Simulation summary

CuAu-ordered AlGaAs2, point defect F(As), atomically ordered alloy
functional: G0W0 from r²SCAN + r²SCAN relaxation energies
remark: not converged with the cell's size; not checked against measurements
trap level Et − Ev (0/-2): 1.64 eV